DFT results

formula	system	functional	remark	result
gas-phase dissociative ionization e⁻ + AlMe2(hfac) → AlMe(hfac) + CH3⁺ + 2 e⁻	hfac: hexafluoroacetylacetonato	r2SCAN-D4//ωB97X-D3(BJ)	not checked against measurements	thermochemical threshold at 0 K 12.54 eV
amorphous Si3N4 with 4.3 NH2 and 4.3 NH per nm²	reaction [C5HF6O2]* + MoCl5 → Cl* + [C5HF6O2]MoCl4 at a full inhibitor layer of hexafluoroacetylacetone (enol) (bound by Hhfac + NH2* → C5HO2F6* + NH3; 1.7 per nm²), less one molecule per cell,, 1.16 nm² cell, gas at 10 Pa	transition-state theory on optB88-vdW//r2SCAN+rVV10	not checked against measurements; a higher saddle may lie on the way; its edge-sharing tetrahedra may be unusually reactive; one patch of a glass that a learned potential made; other bonds change too; the slab has a lower form; with estimated vibrations	log10 of the surface reaction rate constant relative to the adsorbed state, k in s⁻¹, T = 400 °C -2.6
amorphous InGaZnO4 (cooled at 3 K/ps)	O atom (of a hydroxyl; neighbours Ga at 1.96 Å (which has 5 O), In at 2.40 Å (6 O), In at 2.53 Å (4 O), In at 2.57 Å (6 O); H at 1.026 Å; 1.03 Å from the defect) at interstitial H (charge -1; as a hydroxyl; nearest metals In at 2.3 Å, Ga at 2.5 Å, In at 2.5 Å, Ga at 2.8 Å and Zn at 3.0 Å)	HSE06 ΔSCF on r2SCAN geometries	a learned potential made the glass; metals trap two of the electrons, and in HSE06 such forms are almost never as stable as charge +1; without the cell's charged background, about 0.2 eV higher per unit of positive charge	ΔE_B(O 1s) with respect to the pristine-film O average 0.71 eV
thermal ALD TaSi2 film grown on the Si-terminated (10-12) face of TaSi2 by pulsing Ta(C5H5)(CO)4 first and SiH3N(CH3)2 second	doses: 10 Pa for 2 s then 100 Pa for 10 s, with 5 s purges	a mean-field microkinetic model on rev-vdW-DF2 (worse than guessing on published processes)	this model missed its lab check; the model has no sink for the precursor's carbon, so any that stays limits growth; saturation is unsure, as dense layers rebuild the surface; no growth of TaSi2, with solid SiC favoured; that may be false, as this functional puts deposition too far uphill	net per-cycle Si growth at 100 °C 0.00 atoms/nm²; net per-cycle Ta growth at 100 °C 0.00 atoms/nm²; net per-cycle Si growth at 200 °C 0.00 atoms/nm²; net per-cycle Ta growth at 200 °C 0.00 atoms/nm²; net per-cycle Si growth at 300 °C 0.00 atoms/nm²; net per-cycle Ta growth at 300 °C 0.00 atoms/nm²
wurtzite GaN alloyed with Zn and Ti at 16.7% and 16.7% of the cation sites, respectively	(0001) film at -2% biaxial strain, one quasi-random Ga32Zn8Ti8N48 cell	DFT (r2SCAN)	not checked against measurements	static dielectric tensor component ε_11 = ε_22 at constant strain (3 ∥ c) 10.98; static relative permittivity ε_r along c at constant strain 12.63
the reaction H2O* + Cl* → HCl* + OH* on Si-terminated NiSi2(111)	-	r2SCAN+rVV10//rev-vdW-DF2	not checked against measurements	Δ_rE for separately adsorbed species 0.27 eV
hydroxylated (101) face of α-cristobalite (SiO2) bearing 4.9 Q³ silanols per nm²	etch step (*O)SiF3 + H2S(g) → *OH + SiF3(SH)(g) (H2S breaking the last Si-O back bond; once the site has reacted with 2 HF), 1.63 nm² cell	r2SCAN+rVV10	this method missed its lab check on barriers	activation energy E_a with respect to the adsorbed reactant state 1.82 eV; ΔE‡ measured from the separated reactants 1.34 eV; reverse barrier from the adsorbed products 1.09 eV
free pair of neutral silver and tantalum atoms	lowest electronic state found, head-on collision, by centre-of-mass energy	scalar-relativistic Hartree-Fock	not checked against measurements; lacks spin-orbit coupling, which matters here	closest-approach distance at 1 eV 2.285 Å; closest-approach distance at 3 eV 2.077 Å; closest-approach distance at 10 eV 1.771 Å; closest-approach distance at 30 eV 1.484 Å; closest-approach distance at 100 eV 1.197 Å
vacancy-compensated Ba-doped Hf0.5Zr0.5O2 (monoclinic, P21/c) with 3.12% Ba on cation sites and 1.56% vacancies on O sites	clamped to the polar phase's (001) plane at -3% biaxial strain, in its own lowest orientation, one quasi-random Zr16Hf15BaO63 cell	r2SCAN+rVV10	-	average dynamical charge of Ba, Born (transverse) 2.91 e; average dynamical charge of Hf, Born (transverse) 5.19 e; average dynamical charge of Zr, Born (transverse) 5.26 e; average dynamical charge of O, Born (transverse) -2.62 e
gaseous ZnCl(NMe2)	name: chloro(dimethylamido)zinc	ωB97X-D3(BJ)	-	distance between Zn and Cl 2.093 Å; distance between Zn and N 1.798 Å; chlorine–zinc–nitrogen angle 180 degrees
the aqueous equilibrium [Fe(H2O)6]²⁺ + C2H6O7P2²⁻ ⇌ [Fe(C2H6O7P2)(H2O)4] + 2 H2O	ligand, in any protonation state: 1-hydroxyethane-1,1-diphosphonate	ωB97M-V/SMD//B3LYP-D4 with 12 explicit outer waters	this method missed its lab check; the method's mean absolute error on like measurements is 1.8 log units	log10 of the association constant at 25 °C 6.0; standard reaction Gibbs energy at 25 °C -34.2 kJ/mol
reaction Cu(P(CH3)3)(acac)* → Cu(acac)* + P(CH3)3* on Al-terminated θ-CuAl2(001)	acac: acetylacetonate	r2SCAN+rVV10//rev-vdW-DF2	the same calculation in rev-vdW-DF2 missed its lab check; the barrier may be far too high, as the path may not begin at the reactant's lowest pose	apparent activation energy relative to the gas-phase reactant -3.12 eV
F occupying the oxygen site in amorphous 1:2:1 In-Ga-Zn oxide	at an O site originally bonded to Ga at 1.95 Å, Ga at 1.98 Å, Zn at 2.03 Å, In at 2.16 Å	hybrid DFT (HSE06)	a learned potential made the glass; not checked against measurements; one site in one model; includes a lasting rearrangement of the glass	reaction energy for filling the oxygen vacancy with ½F2 (charge state 0 → +1, Fermi level at the CBM, negative if favorable) -4.32 eV; reaction energy for filling the oxygen vacancy with ½F2 (charge state +2 → +1, Fermi level at the CBM, negative if favorable) -4.75 eV
reaction IrCl(CO)3(g) + 1/4 Si2H6(g) → Ir(s) + 1/2 SiCl2(g) + 3 CO(g) + 3/4 H2(g)	-	ωB97M(2) with measured sublimation enthalpies	the same calculation in ωB97M-V missed its lab check	ΔH_298K for the reaction 1.73 eV
an isolated pair of neutral Cs and Os atoms	lowest electronic state found, relative to the separate atoms	scalar-relativistic CCSD(T)	not checked against measurements; lacks spin-orbit coupling, which matters here	interaction potential at an internuclear distance of 2 Å 2.860 eV; interaction potential at an internuclear distance of 2.2 Å 0.750 eV; interaction potential at an internuclear distance of 2.4 Å -0.381 eV; interaction potential at an internuclear distance of 2.6 Å -0.934 eV
gas-phase dissociative ionization e⁻ + BEt3 → BEt2⁺ + C2H5 + 2 e⁻	-	r2SCAN-D4//ωB97X-D3(BJ)	not checked against measurements	thermochemical threshold at 0 K 9.85 eV